{"formula": "Au5Sr4Ge3", "sg": "No. 8", "case": "Zn_{Au} (site 4 of 5), 1 in 15", "xc": "HSE06", "DOS near E_F (about ±0.4 eV) [states/eV per atom]": 0.251}
{"formula": "Al3CuTi2", "sg": "No. 156", "xc": "r2SCAN", "DOS near E_F (about ±0.4 eV) [states/eV per atom]": 0.660}
{"formula": "Cr3Hf2Si", "sg": "No. 194", "case": "La_{Hf}, 1 in 12", "xc": "r2SCAN", "DOS near E_F (about ±0.4 eV) [states/eV per atom]": 0.849}
{"formula": "Pt2MnSc", "sg": "No. 123", "case": "Mo_{Mn}, 1 in 8", "xc": "PBEsol", "DOS near E_F (about ±0.4 eV) [states/eV per atom]": 0.643, "spin polarisation near the Fermi level [%]": -32.02, "maximum spin magnetic moment on a single atom [μB]": 3.698}
{"formula": "Cu3NiPt", "sg": "No. 5", "case": "Pd_{Ni}, 1 in 7", "xc": "N12", "DOS near E_F (about ±0.4 eV) [states/eV per atom]": 0.797}
{"formula": "Fe6Ga2B", "sg": "P31m", "xc": "HSE06", "DOS near E_F (about ±0.4 eV) [states/eV per atom]": 0.252, "spin polarisation near the Fermi level [%]": -50.48, "maximum spin magnetic moment on a single atom [μB]": 2.937}
{"formula": "Mo7Nb", "sg": "No. 123", "case": "Ta_{Nb}, 1 in 4", "xc": "r2SCAN+SOC", "DOS near E_F (about ±0.4 eV) [states/eV per atom]": 0.498}
{"formula": "Pd2Ti", "sg": "No. 139", "case": "Cu_{Ti}, 1 in 9", "xc": "PBEsol", "DOS near E_F (about ±0.4 eV) [states/eV per atom]": 0.624}
{"formula": "SnAg6Sb", "sg": "No. 123", "xc": "SCAN+rVV10", "remark": "doubtful", "DOS near E_F (about ±0.4 eV) [states/eV per atom]": 0.267}
{"formula": "Ni3Pt2Fe3Mn2", "sg": "No. 99", "case": "Au_{Ni} (site 2 of 3), 8.33% Au", "xc": "r2SCAN", "remark": "not the ground state", "DOS near E_F (about ±0.4 eV) [states/eV per atom]": 0.673, "spin polarisation near the Fermi level [%]": -54.42, "net spin magnetisation per cell [μB]": 79.71, "maximum spin magnetic moment on a single atom [μB]": 4.065}
{"formula": "Pd5YTe", "sg": "No. 123", "xc": "r2SCAN", "DOS near E_F (about ±0.4 eV) [states/eV per atom]": 0.348}
{"formula": "MoSnTe4", "sg": "No. 187", "case": "neutral Sn_{Te} (next to 3 Sn), 24-atom cell", "xc": "rVV10", "remark": "doubtful", "DOS near E_F (about ±0.4 eV) [states/eV per atom]": 0.381}